Q: What does HSE06 hybrid DFT give for ZrBr2Cl6 in #15?
A: The calculated band gap is 3.42 eV.

Q: What does HSE06 hybrid DFT give for Cr3FeZn2O8 in #166?
A: The calculated band gap is 3.37 eV.